DFT results

Cl-loss channel forming AsFCl⁻ in DEA to gaseous AsFCl2 by CCSD(T)//ωB97X-D3(BJ) (remark: not checked against measurements) => thermochemical reaction threshold ΔE(0 K) 1.80 eV
the gas-phase dissociative ionization e⁻ + TiCpMe → TiCp + CH3⁺ + 2 e⁻ by CCSD(T)//ωB97X-D3(BJ) (remark: not checked against measurements; a ground state's spin is unsure) => thermochemical reaction threshold ΔE(0 K) 12.86 eV
gas-phase dissociative electron attachment e⁻ + Co(acac)2 → Co(acac) + acac⁻, acac: acetylacetonato by r2SCAN-D4//ωB97X-D3(BJ) (remark: not checked against measurements) => thermochemical reaction threshold ΔE(0 K) 1.81 eV
gas-phase dissociative ionization e⁻ + nPrNH2 → NH2CH2CH2 + CH3⁺ + 2 e⁻, parent molecule: propylamine by B2GP-PLYP-D3(BJ)//ωB97X-D3(BJ) (remark: this method's mean absolute error is over its lab check's limit) => thermochemical reaction threshold ΔE(0 K) 13.45 eV
gas-phase dissociative ionization e⁻ + AlH(nBu) → Al(nBu) + H⁺ + 2 e⁻ by r2SCAN-D4//ωB97X-D3(BJ) (remark: not checked against measurements) => thermochemical reaction threshold ΔE(0 K) 15.90 eV
gas-phase dissociative electron attachment e⁻ + ZnEt(SMe) → Zn(SMe) + C2H5⁻ by ωB97M-V//ωB97X-D3(BJ) (remark: not checked against measurements) => thermochemical reaction threshold ΔE(0 K) 3.08 eV
the gas-phase dissociative ionization e⁻ + PbCl → Pb + Cl⁺ + 2 e⁻ by PBE0-D3(BJ)//ωB97X-D3(BJ) (remark: not checked against measurements; an atom's spin-orbit lowering may be too small) => thermochemical reaction threshold ΔE(0 K) 16.28 eV
gas-phase ion-pair formation e⁻ + GeMe3(NSi2H6) → GeMe2(NSi2H6)⁺ + CH3⁻ + e⁻ by r2SCAN-D4//ωB97X-D3(BJ) (remark: not checked against measurements) => thermochemical reaction threshold ΔE(0 K) 9.45 eV
gas-phase DI process e⁻ + CF3CH2I → 2e⁻ + CF3⁺ + CH2I, parent molecule: 1,1,1-trifluoro-2-iodoethane by B2GP-PLYP-D3(BJ)//ωB97X-D3(BJ) (remark: this method's mean absolute error is over its lab check's limit) => thermochemical reaction threshold ΔE(0 K) 13.09 eV
gas-phase dissociative ionization e⁻ + P(OMe)3 → P(OMe)2 + OCH3⁺ (rearranged) + 2 e⁻ by CCSD(T)//ωB97X-D3(BJ) (remark: not checked against measurements) => thermochemical reaction threshold ΔE(0 K) 11.17 eV
e + MoSCl2 → Cl + MoSCl+ + 2e (dissociative ionization, gas phase) by ωB97M-V//ωB97X-D3(BJ) (remark: not checked against measurements) => thermochemical reaction threshold ΔE(0 K) 12.37 eV
gas-phase dissociative electron attachment e⁻ + Zn(NHMe) → Zn + NHMe⁻ by CCSD(T)//ωB97X-D3(BJ) (remark: not checked against measurements) => thermochemical reaction threshold ΔE(0 K) 0.30 eV
TaF3(NH2) + F⁺ + 2e⁻ channel in the electron ionization of gas-phase TaF4(NH2) by r2SCAN-D4//ωB97X-D3(BJ) (remark: not checked against measurements) => thermochemical reaction threshold ΔE(0 K) 23.86 eV
gas-phase dissociative electron attachment e⁻ + AlMe2(StBu) → AlMe2 + StBu⁻ by ωB97M-V//ωB97X-D3(BJ) (remark: not checked against measurements) => thermochemical reaction threshold ΔE(0 K) 2.01 eV
gas-phase dissociative electron attachment e⁻ + RhCp(CO)(CNMe) → RhCp(CNMe)⁻ + CO, CNMe: methyl isocyanide by r2SCAN-D4//ωB97X-D3(BJ) (remark: not checked against measurements) => thermochemical reaction threshold ΔE(0 K) 1.34 eV
gas-phase DEA pathway from VO(OH) to the fragment anion OH⁻ and its neutral counterpart VO by B2GP-PLYP-D3(BJ)//ωB97X-D3(BJ) (remark: not checked against measurements) => thermochemical reaction threshold ΔE(0 K) 2.72 eV
gas-phase ion-pair formation e⁻ + SiH3(tBu) → SiH2(tBu)⁺ + H⁻ + e⁻ by CCSD(T)//ωB97X-D3(BJ) (remark: not checked against measurements) => thermochemical reaction threshold ΔE(0 K) 10.12 eV
gas-phase dissociative electron attachment e⁻ + PMe2(SMe) → PMe(SMe) + CH3⁻ by r2SCAN-D4//ωB97X-D3(BJ) (remark: not checked against measurements) => thermochemical reaction threshold ΔE(0 K) 2.72 eV
the gas-phase ion-pair formation e⁻ + WCp(NO) → WCp⁺ + NO⁻ + e⁻ by r2SCAN-D4//ωB97X-D3(BJ) (remark: not checked against measurements; a ground state's spin is unsure) => thermochemical reaction threshold ΔE(0 K) 10.21 eV
the gas-phase dissociative electron attachment e⁻ + C2F3Cl → CFCl + CF2⁻, parent molecule: chlorotrifluoroethylene by CCSD(T)//ωB97X-D3(BJ) (remark: not checked against measurements) => thermochemical reaction threshold ΔE(0 K) 3.30 eV
dissociative electron attachment to gas-phase CF3CH=CHCF3 giving F⁻ + CF3CHCHCF2, parent molecule: (E)-1,1,1,4,4,4-hexafluoro-2-butene by PBE0-D3(BJ)//ωB97X-D3(BJ) (remark: not checked against measurements) => thermochemical reaction threshold ΔE(0 K) 1.33 eV
gas-phase dissociative electron attachment e⁻ + MgH(iPr) → Mg(iPr) + H⁻ by ωB97M-V//ωB97X-D3(BJ) (remark: not checked against measurements) => thermochemical reaction threshold ΔE(0 K) 2.19 eV
the gas-phase dissociative ionization e⁻ + n-C3F7OCH3 → n-C3F7⁺ + OCH3 + 2 e⁻, parent molecule: heptafluoropropyl methyl ether by ωB97M-V//ωB97X-D3(BJ) => thermochemical reaction threshold ΔE(0 K) 13.29 eV
gas-phase DI process e⁻ + WCl3(NH2) → 2e⁻ + WCl3⁺ + NH2 by CCSD(T)//ωB97X-D3(BJ) (remark: not checked against measurements; a ground state's spin is unsure) => thermochemical reaction threshold ΔE(0 K) 11.80 eV